According to PBEsol, Au2CdZn3AlGaS8 (No. 1) has a cell volume per atom of 21 Å³ per atom.
According to PBEsol, Sc2CrMn2Fe (No. 12) (remark: doubtful) has a cell volume per atom of 14 Å³ per atom.